Computed values

- orthorhombic barium monosilicide in Cmcm, -3% biaxial strain in the (001) plane: DFT-PBE (remark: doubtful) density of states within about 0.2 eV of the Fermi energy 0.225 states/eV per atom, Fermi-surface average of v_F 2.752 10⁵ m/s
- orthorhombic NbNiSi₄ in F222, at 8 GPa: DFT-PBE density of states within about 0.2 eV of the Fermi energy 0.675 states/eV per atom
- trigonal Ge₂SbGaTe₅ in P3m1, -1.6% biaxial strain in the (0001) plane: rev-vdW-DF2 density of states within about 0.2 eV of the Fermi energy 0.335 states/eV per atom, strain energy 3.348 meV per atom, average in-plane stress (tensile positive) -1.176 GPa
- Pd3Ni3Zn2N2 in P4mm: AM05 density of states within about 0.2 eV of the Fermi energy 0.606 states/eV per atom